Computed values

DFT (r2SCAN) run on NiCdF6 (R-3), Ag substituting for Cd, 1 in 4 finished: optical constant k at λ = 589 nm = 0.750, RI at 193 nm = 0.628, optical constant k at λ = 193 nm = 0.552
DFT (PBEsol) run on InAlGa3Sb5 (Cm) (remark: doubtful) finished: optical constant k at λ = 589 nm = 1.781
HLE16 run on Bi4SeTe5 (#10) (remark: doubtful) finished: optical constant k at λ = 589 nm = 3.121
ωB97X run on LaAgS2O8 (P-3m1) finished: optical constant k at λ = 589 nm = 0.000, optical constant k at λ = 193 nm = 0.000
DFT (PBEsol) run on HfTaNb4B8 (#12) (remark: doubtful: two programs disagree under PBEsol) finished: optical constant k at λ = 589 nm = 2.858
DFT (PBEsol) run on Ca4SnTe5 (#139) (remark: doubtful: two programs disagree under PBEsol) finished: optical constant k at λ = 589 nm = 0.567
DFT (r2SCAN) run on InAl3GaSb5 (#8) (remark: doubtful) finished: optical constant k at λ = 589 nm = 0.692
DFT (r2SCAN) run on V4SeS3 (#6) (remark: doubtful: two programs disagree under PBEsol) finished: optical constant k at λ = 589 nm = 2.931
DFT (r2SCAN) run on InGaS2 (I4/mcm) (remark: doubtful) finished: optical constant k at λ = 589 nm = 0.460
DFT (r2SCAN) run on Mn2Co2Ni5 (#12) (remark: doubtful: two programs disagree under PBEsol) finished: optical constant k at λ = 589 nm = 3.792
DFT (PBEsol) run on Sc2NiPtCu2Sn2 (P-4m2) (remark: doubtful: two programs disagree under PBEsol) finished: optical constant k at λ = 589 nm = 3.140
HLE16 run on Fe2Ge8As3P5 (#1) (remark: doubtful) finished: optical constant k at λ = 589 nm = 1.670
DFT (PBEsol) run on TaTiNb4Ge4 (#83) (remark: doubtful: two programs disagree under PBEsol) finished: optical constant k at λ = 589 nm = 3.032
DFT (PBEsol) run on CsHg2TlTe4 (#23) (remark: doubtful: two programs disagree under PBEsol) finished: optical constant k at λ = 589 nm = 1.233
DFT (PBEsol) run on HfScAs (Pmm2) (remark: doubtful: two programs disagree under PBEsol) finished: optical constant k at λ = 589 nm = 2.534
DFT (r2SCAN) run on rock-salt HgS (Fm-3m) (remark: doubtful) finished: optical constant k at λ = 589 nm = 0.552